DFT results

Mg4Zn3O7 in I4/mmm, No. 139; DFT-PBEsol; optical birefringence (extraordinary minus ordinary): -0.056
tricopper arsenide in Pm-3m, No. 221; r2SCAN+D3(BJ); optical birefringence (extraordinary minus ordinary): 0.000
CaSb2HfO6 in R3, No. 146; DFT-PBEsol (remark: doubtful); optical birefringence (extraordinary minus ordinary): -0.093
RbVCl6 in F-43m, No. 216; EV93; optical birefringence (extraordinary minus ordinary): 0.000
Cs2GeF2Cl4 in I4/mmm, No. 139; DFT-r2SCAN (remark: doubtful: two programs disagree under PBEsol); optical birefringence (extraordinary minus ordinary): -0.058
Ba2MgS2Cl2 in I4/mmm, No. 139; DFT-PBEsol (remark: doubtful: two programs disagree under PBEsol); optical birefringence (extraordinary minus ordinary): -0.066
NaInO2 in P63/mmc; DFT-PBEsol (remark: doubtful: two programs disagree under PBEsol); optical birefringence (extraordinary minus ordinary): -0.248
YGaO3 in R3c, No. 161; DFT-PBEsol; optical birefringence (extraordinary minus ordinary): -0.061